At the HSE level, interstitial Pt in alpha-As2Te3 (C2/m) (remark: a lower state may be missing; a further charge may be stable; a charge may not be stable; this method missed its lab check) shows a max. stable charge state q of 3 e and a lowest value of q among the stable charge states of 0.00 e.

According to HSE, an interstitial platinum atom in MgZnSe2 (P-4m2) (ordered phase of the alloy) (remark: a lower state may be missing; this method missed its lab check) has a max. stable charge state q of 2 e and a lowest value of q among the stable charge states of 0.00 e.

At the HSE level, Cr on Ga's site in Ga3AlP4 (P-43m) (an ordered alloy) (remark: this method missed its lab check) shows a max. stable charge state q of 1 e.

According to HSE, an interstitial phosphorus atom in Si2CN4 (Aea2) (remark: a lower state may be missing; a further charge may be stable; this method missed its lab check) has a max. stable charge state q of 3 e.

According to DD-RSH-CAM, an arsenic substitutional on oxygen in alpha-quartz GeO2 (remark: the carriers may be the host's own; a charge may not be stable; this method missed its lab check) has a max. stable charge state q of 7 e.

At the HSE level, an interstitial molybdenum atom in Mg3CdTe4 (P-43m) (ordered phase of the alloy) (remark: a lower state may be missing; a further charge may be stable; this method missed its lab check) shows a max. stable charge state q of 3 e and a lowest value of q among the stable charge states of 0.00 e.

At the DD-RSH-CAM level, a silver substitutional on yttrium in YAl3N4 (Cm) (ordered phase of the alloy) (remark: a further charge may be stable) shows a max. stable charge state q of 2 e and a lowest value of q among the stable charge states of -2 e.

According to r2SCAN with HSE06 band edges, an erbium substitutional on barium in tetragonal BaTiO3 (remark: the perfect host is probably unstable at 0 K; a further charge may be stable; this method missed its lab check) has a max. stable charge state q of 1 e and a lowest value of q among the stable charge states of 0.00 e.

According to r2SCAN with HSE06 band edges, a lead substitutional on scandium in C-type Sc2O3 (substitutional site 8a, coordination number 6 with O ligands, mean bond length at the site 2.12 Å) (remark: this method missed its lab check) has a max. stable charge state q of 1 e and a lowest value of q among the stable charge states of -1 e.

According to HSE, a bromine substitutional on sulfur in Zn4SeS3 (P-43m) (ordered phase of the alloy) (remark: this method missed its lab check) has a max. stable charge state q of 1 e and a lowest value of q among the stable charge states of 0.00 e.

According to HSE, a potassium substitutional on gallium in corundum-type Ga2O3 (remark: a further charge may be stable) has a max. stable charge state q of 1 e and a lowest value of q among the stable charge states of -2 e.

According to DD-RSH-CAM, a palladium substitutional on aluminum in Al8SbAs7 (F-43m) (ordered-alloy host, Wyckoff position 16e, coordinated by 3 As and 1 Sb (mean bond length 2.49 Å)) has a max. stable charge state q of 1 e.

According to HSE, a sodium substitutional on germanium in zinc-blende GeSi (F-43m) has a max. stable charge state q of 1 e.

At the DD-RSH-CAM level, Ag on Mg's site in MgZnO2 (Pmc21) (an ordered alloy) (remark: a charge may not be stable; a further charge may be stable; this method missed its lab check) shows a max. stable charge state q of 2 e and a lowest value of q among the stable charge states of -1 e.

At the HSE level, an interstitial nickel atom in Al2SbAs (P-4m2) (ordered phase of the alloy) (remark: a lower state may be missing; this method missed its lab check) shows a max. stable charge state q of 1 e and a lowest value of q among the stable charge states of 0.00 e.

At the DD-RSH-CAM level, a calcium substitutional on gallium in GaAlSb2 (P-4m2) (ordered phase of the alloy) (remark: this method missed its lab check) shows a max. stable charge state q of 0.00 e and a lowest value of q among the stable charge states of -1 e.

At the dielectric-dependent range-separated hybrid r2SCAN level, 2% biaxially compressed free-standing ML 2H-WS2 containing one C_S defect shows an upper limit of the stable charge-state range of 0.00 e and a smallest stable q (signed) of -1 e.

At the HSE level, a copper substitutional on gallium in Ga7AlAs8 (F-43m) (chemically ordered alloy, 4a site, 4 As neighbors, mean bond length 2.46 Å) (remark: a further charge may be stable; this method missed its lab check) shows a max. stable charge state q of 0.00 e and a lowest value of q among the stable charge states of -2 e.

At the r2SCAN with HSE06 band edges level, an interstitial platinum atom in fluorite CeO2 (remark: a lower state may be missing; a further charge may be stable) shows a max. stable charge state q of 6 e and a lowest value of q among the stable charge states of 2 e.

At the r2SCAN with HSE06 band edges level, vanadium (V, which isn't a vacancy) on Ti's site in cubic SrTiO3 (Pm-3m) (remark: this method missed its lab check) shows a max. stable charge state q of 1 e and a lowest value of q among the stable charge states of -2 e.

At the DD-RSH-CAM level, a vanadium substitutional on yttrium in YAG (Y3Al5O12) (Ia-3d) (remark: this method missed its lab check) shows a max. stable charge state q of 2 e.